Calculated properties

With r2SCAN+rVV10, we obtain for the reaction CH3O3S* + H* → MeSO3H at a full inhibitor layer of methanesulfonic acid (bound by MeSO3H + OH* → CH3SO3* + H2O; 3.4 per nm²) on amorphous SiO2 with 4.1 OH per nm² (1.45 nm² cell) (remark: this method missed its lab check on layers' densities and losses; one patch of a glass that a learned potential made; the products lie above the transition state; the slab has a lower form) a reaction barrier of 1.10 eV.

With RPBE//r2SCAN+rVV10, we obtain for the reaction SiHCl3(g) → SiCl3* + H* (dissociative adsorption) at the two atoms of one dimer (bare Si and bare Si) on H/Si(001)-(2×1), H-covered everywhere but the reaction site (2.36 nm² surface cell) (remark: r2SCAN+rVV10 missed its lab check on barriers) an activation energy from the adsorbed state of 0.53 eV, a ΔE‡ measured from the infinitely separated reactants of 0.68 eV, a ΔE‡_rev of 2.26 eV and an energetic span δE, max(E$_j$ − E$_i$) with state j after state i of 0.68 eV.

Calculations on the reaction N-SiHCl2* + NH3 → N-SiHCl(NH2)* + HCl (co-reactant's ligand exchange; following N-H* + SiHCl3 → N-SiHCl2* + HCl; the grafted Si is bonded to one NH of the surface) on β-Si$_3$N$_4$(0001) terminated with 6.0 NH$_2$ and 6.0 NH groups per nm² (1.50 nm² surface cell) with HSE06-D3(BJ)//r2SCAN+rVV10 (remark: r2SCAN+rVV10 missed its lab check on barriers) yield an activation energy from the adsorbed state of 0.49 eV, a ΔE‡ measured from the infinitely separated reactants of 0.06 eV and an overall reaction barrier, maximum energy rise from any state to a subsequent state, including product desorption of 0.94 eV.